Crystal  Symmetry  Case  Theory  Remark  Result
β-Ga2O3  C2/m  Li on Ga's site, on the Ga site with 4 O neighbours at a mean 1.84 Å, net spin 1 μB at charge -1 and 0 μB at charge -2, in a metastable form at charge -2  r2SCAN + one-dimensional multiphonon theory with HSE06 coupling  depends on where the coupling is taken; such values missed their lab check badly, and real capture can be far faster  direct NMP electron capture cross section, 300 K, charge state -1 2e-24 cm²
β-silicon nitride  -  substitutional Re on the Si site (ReSi), net spin 1 μB at charge +2 and 2 μB at charge +1  HISS + one-dimensional multiphonon theory with HSE06 coupling  other routes probably dominate; such values missed their lab check badly, and real capture can be far faster  direct NMP hole capture cross section, 300 K, charge state +1 4.5e-21 cm²